Simulation summary

crystal	symmetry	system	theory	remark	result
rhombohedral Sc4PtPd2Zn intermetallic	R-3m	Ta on the Sc site (TaSc) (14-fold site), 1/16 substitution	HSE06	doubtful: it includes the strain energy of another functional's geometry	substitution energy 2.05 eV
monoclinic ordered Ag2Te0.5SeS1.5	C2/m	-	HSE06	doubtful: it includes the strain energy of another functional's geometry	formation energy from the elements 0.04 eV per atom
monoclinic ordered Zn0.2Cd0.2Hg0.6S0.2Te0.8	Cm	-	Stillinger-Weber (force field)	doubtful: the cell and its end members may not have kept one structure	ΔH_mix relative to Cd2Hg3STe4 (R3m) and Zn2Hg3STe4 (R3m) 0.359 meV/atom
FeCo2B4	Immm	-	HISS	-	magnetic moment 0.59 μ_B/atom
monoclinic Sr3NiAg intermetallic	C2/m	(010) face, 8.2 Å thick film	HSE06	-	computed band-gap energy 0.00 eV
monoclinic ordered Ta0.125Nb0.875As0.25P0.75	Cm	neutral P vacancy (VP) (site 1 of 6), calculated in a cell of 32 atoms	HSE06	-	mean density of states in a window of roughly ±0.4 eV centred on E_F 0.245 states/eV per atom
GaSb (gallium antimonide)	-	neutral interstitial Li atom (Li_i), calculated in a cell of 32 atoms	r2SCAN	-	greatest distance moved by any host atom 0.085 Å
monoclinic In7NiSe8 (indium nickel selenide)	Cm	two widely spaced dopants	HISS	-	computed highest occupied to lowest unoccupied eigenvalue gap 0.192 eV; net μ_spin per cell 2 μB; maximum site-projected spin moment 1.170 μB
tetragonal SrAu2Al2 intermetallic	P4/nmm	-	r2SCAN	-	a 4.474 Å; cell parameter along the c axis 10.60 Å; density 8.379 g/cm^3; average distance from each atom to its closest neighbor 2.768 Å; minimum distance between any two atoms 2.600 Å
tetragonal BaAu2GaSi (barium gold gallium silicide)	P4/nmm	-	PBEsol	-	lowest zone-center optical phonon frequency (negative if imaginary) 29.84 cm⁻¹
orthorhombic ordered Rb0.8K0.2I	Immm	neutral interstitial H atom (H_i), 30-atom supercell, referenced to the pure elements	HSE06	-	defect formation energy 2.22 eV
trigonal IrRhPd intermetallic	P-3m1	(0001) face, 13.3 Å thick film	r2SCAN+SOC	-	mean density of states in a window of roughly ±0.2 eV centred on E_F 1.259 states/eV per atom
tetragonal ordered Ta0.75Nb0.25Ru	P4/mmm	Ni on the Ru site (NiRu) (site 1 of 4), x_Ni = 12.5%	r2SCAN	-	mean density of states in a window of roughly ±0.4 eV centred on E_F 0.797 states/eV per atom
trigonal Al5InN3P3	P3m1	Sb on the P site (SbP) (next to 3 Al and 1 In), 1/12 substitution	r2SCAN	-	substitution energy 2.41 eV
tetragonal Fe2Pd5Pt intermetallic	I4/mmm	-	LDA	-	bulk modulus K 231 GPa
rhombohedral TaLi3SSe3	R3m	-	HSE06	-	a 8.710 Å; cell parameter along the c axis 11.08 Å
rhombohedral Hf2TiVN4 (hafnium titanium vanadium nitride)	R-3m	-	SevenNet-l3i5 (machine-learned potential)	-	G_VRH 103.6 GPa; isotropic Young's modulus in the Voigt–Reuss–Hill (VRH) scheme 273.9 GPa; second-order elastic constant C11 389.3 GPa; second-order elastic constant C12 203.2 GPa; second-order elastic constant C13 183.1 GPa; second-order elastic constant C33 382.4 GPa
cubic MnRhCoSi (manganese rhodium cobalt silicide)	F-43m	-	PBEsol	-	a 5.760 Å; density 8.512 g/cm^3; average distance from each atom to its closest neighbor 2.494 Å; minimum distance between any two atoms 2.494 Å
monoclinic Sc2CrC2 (scandium chromium carbide)	C2/m	Ti on the Sc site (TiSc) (4-fold site), 1/12 substitution	OFR2	doubtful: it includes the strain energy of another functional's geometry	substitution energy -0.17 eV
orthorhombic Ru3Rh2CoAl6 intermetallic	Immm	(001) face, 6.3 Å thick film	HSE03	doubtful: it includes the strain energy of another functional's geometry	surface formation energy 2.39 J m⁻²
rhombohedral Ta5Ni8 intermetallic	R-3m	-	HSE06	-	mean density of states in a window of roughly ±0.4 eV centred on E_F 0.581 states/eV per atom
hexagonal CaRbCO3F	P-6m2	(11-20) face, 12.8 Å thick film	r2SCAN+D3(BJ)-ATM	-	surface formation energy 0.57 J m⁻²
LaPd4Sn2	P42/mnm	(100) surface, 8.0 Å film	r2SCAN	-	work function φ 3.85 eV
orthorhombic Ca2Pd2Si (calcium palladium silicide)	Fdd2	Hf on the Ca site (HfCa), 1/12 substitution	HSE06	-	mean density of states in a window of roughly ±0.4 eV centred on E_F 0.380 states/eV per atom
TaRu2Rh	P4/mmm	neutral Rh-on-Ta antisite, 32-atom cell	HSE06	-	mean density of states in a window of roughly ±0.4 eV centred on E_F 0.696 states/eV per atom
trigonal ordered Hf0.2Ti0.8S2	P-3m1	neutral S vacancy (VS) (site 5 of 5), 45-atom supercell, referenced to the pure elements	r2SCAN+D3(BJ)+SOC	doubtful: it includes the strain energy of another functional's geometry	defect formation energy 4.06 eV
triclinic Sc6SbAs3S2	P-1	neutral interstitial N atom (N_i), calculated in a cell of 36 atoms	r2SCAN	-	greatest distance moved by any host atom 0.475 Å
PdAu2In	I-4m2	neutral Pd-on-In antisite, 32-atom cell, from the pure elements	PBEsol	-	defect formation energy 0.38 eV
MnAl2Ge	Cmcm	(001) surface, 3.9 Å film	PBEsol+DMFT	-	largest screened d-shell local moment in the paramagnetic phase 0.999 μB; maximum instantaneous local moment of a d shell 2.183 μB; quasiparticle mass renormalization 2.213
KRbReBr6	F-43m	-	LDA (VWN)	not the ground state	magnetic moment 0.33 μ_B/atom
tetragonal ScMnSi (scandium manganese silicide)	P4/nmm	-	r2SCAN+rVV10	-	magnetic moment 0.81 μ_B/atom
cubic Sc6In2N (scandium indium nitride)	Fm-3m	(111) face, 5.1 Å thick film	r2SCAN+SOC	-	mean density of states in a window of roughly ±0.2 eV centred on E_F 1.359 states/eV per atom